Calculated properties

According to revPBE0, Ga2Ru in Fddd (4.5 GPa) has a volume of 13.8 Å³ per atom.